DFT results

HISS run on orthorhombic LaTa2N4 (lanthanum tantalum nitride) (Cmcm), substitutional hafnium impurity at the lanthanum site, 1 in every 6 substituted finished: density of states within about 0.4 eV of the Fermi level = 0.130 states/eV per atom
vdW-DF2 run on monoclinic La-Pd-Au compound La2Pd2Au3 (C2/m) finished: density of states within about 0.4 eV of the Fermi level = 0.493 states/eV per atom
r²SCAN+rVV10 run on tetragonal CuCr2Te4 (copper chromium telluride) (I41/amd), substitutional gallium impurity at the copper site, 1 in every 4 substituted finished: density of states within about 0.4 eV of the Fermi level = 0.234 states/eV per atom, spin polarisation near the Fermi level = 34.84 %, net spin moment of the cell = 23.02 μB, largest spin moment on one atom = 3.236 μB
BLYP run on tetragonal Ni-Au-Al compound Ni4AuAl3 (P4/mmm) finished: density of states within about 0.4 eV of the Fermi level = 0.471 states/eV per atom
r2SCAN run on hexagonal Mg-Zr-Sn compound MgZr6Sn (P-6m2) finished: density of states within about 0.4 eV of the Fermi level = 0.847 states/eV per atom, shear modulus (Hill average) = 45.93 GPa, Young's modulus (Hill average) = 118.6 GPa, elastic constant C11 = 154.0 GPa, elastic constant C12 = 69.47 GPa, elastic constant C13 = 56.38 GPa
r²SCAN+D3(BJ)-ATM+SOC run on rhombohedral Sr-La-Rh compound SrLa2Rh9 (R-3m), neutral rhodium vacancy defect (site 3 of 3), 36-atom simulation cell finished: density of states within about 0.4 eV of the Fermi level = 0.970 states/eV per atom
BEEF-vdW run on monoclinic Sc6InS4 (scandium indium sulfide) (P21/m), neutral indium self-interstitial, 44-atom simulation cell finished: density of states within about 0.4 eV of the Fermi level = 0.610 states/eV per atom
MS-PBEl run on Sc2IrO6 (P42/mnm), Yb substituting for Sc, 1 in 8 finished: density of states within about 0.4 eV of the Fermi level = 0.610 states/eV per atom